Computed values

monoclinic intermetallic Pd7Cu3 (C2, no. 5) by PBE => volume per atom 14.5 Å3/atom
B2 CoFe (Pm-3m) by PBEsol => total magnetic moment per atom 2.26 μB per atom; vs expt.: saturation moment per atom = 2.4 μB (nearly complete atomic order)
monoclinic TiSi2O6 (C2, no. 5), uniaxial strain ε = -1.2% along [010] by PBEsol => calculated direct gap E_g,dir 4.464 eV
monoclinic GeSiAs2O (Cc, no. 9), biaxial ε_∥ = -3.6%, (100) plane by HSE06@PBE (remark: doubtful: the step to a band edge, which was taken from another method's bands, may not hold here) => calculated E_gap 1.09 eV
ScInAlN3 (Cm), -1.2% biaxial strain in the (001) plane by PBEsol => total energy per atom referenced to zero strain 3.730 meV/atom, direction-averaged in-plane stress σ_ip (positive for tension) -4.543 GPa
cadmium tin sulfide CdSnS3, 2D form, biaxially strained in plane by -0.75% by PBEsol => average nearest-neighbor distance 2.541 Å, out-of-plane distance between the outermost atoms 6.225 Å, shortest Sn–neighbor distance in the first coordination shell 2.591 Å, longest Sn–X distance (X = first-shell neighbor) 2.656 Å
rhombohedral zirconium tungsten carbide ZrWC2 (R-3m, no. 166) by PBEsol => density ρ 11.00 g cm⁻³, average nearest-neighbor distance 2.218 Å, a 3.169 Å, c-axis lattice parameter 15.57 Å, average Zr-site bond length (6 nearest neighbors) 2.298 Å
Ba2CoZnS4 (P4/mmm) by PET-OMat-S (machine-learned potential) => volume per atom 28.3 Å3/atom